Computed values

xenotime-type scandium(III) phosphate, Li_i defect; r2SCAN with HSE06 band edges (remark: further charges may be stable); E_ZPL (hole capture, initial charge 0) 5.44 eV; dFC (hole capture, initial charge state 0) 0.87 eV; average phonon energy for hole capture in charge state 0 96 meV; lower bound on the electron–phonon coupling strength (Huang–Rhys S) for hole capture at defect charge 0 9.1; classical nonradiative hole-trapping barrier (defect charge 0 before capture) 5.97 eV; luminescence band maximum for radiative capture of a hole by the defect with charge 0 4.57 eV
SrMoSiO5 (C2/c), (110) surface, ending in Sr over O, from the bulk band edges; r2SCAN+U; electron affinity 0.87 eV